Calculated properties

| formula | symmetry | case | functional | remark | result |
|---|---|---|---|---|---|
| MgO | - | H_i, charge 0, spin 1/2, about Td symmetry, nucleus: Mg with 1 H at 1.87 Å and 6 O at 2.08 to 2.19 Å, 1.87 Å from the atom with the most spin, mean of 4 alike | hybrid DFT (HSE06) | this charge is never the stable one | ²⁵Mg quadrupolar coupling constant C_Q -1.28 MHz; EFG asymmetry (V_xx − V_yy)/V_zz 0.00; integrated spin magnetization in the atom's Voronoi volume -0.001 electrons; s-orbital spin population in the atom's PAW sphere -0.001 electrons; d-orbital spin population in the atom's PAW sphere 0.002 electrons |
| alpha-quartz SiO2 | No. 154 | (Mg_Si + V_O) complex, charge -1, spin 1/2, about C1 symmetry, nucleus: Mg with 3 O at 1.82 to 1.85 Å, part of the defect, 3.22 Å from the atom with the most spin | PBEsol on HSE06 geometries | - | ²⁵Mg quadrupolar coupling constant C_Q 29.9 MHz; integrated spin magnetization in the atom's Voronoi volume 0.086 electrons |